Q: What does DFT-LDA give for RbVMnO₆ (Imma) (biaxially strained by +2.25% in the (100) plane)?
A: The volume per atom is 13 Å3/atom.

Q: What does r2SCAN meta-GGA give for AlB2N2P (P3m1)?
A: The computed lowest direct band-gap energy E_dir is 1.709 eV.

Task: estimate the DFT (PBE) result for an isolated sheet of TiSnS₄ (biaxially strained in plane by -2.4%).
Answer: computed energy gap 0.0 eV

Q: What does DFT (PBEsol) give for Sc₃In₂N₅ (C2/m) (+0.5% uniaxial deformation along [001])?
A: The ΔE vs. the undeformed cell is 0.260 meV atom⁻¹ and the uniaxial stress (+ tensile, − compressive) is 1.649 GPa.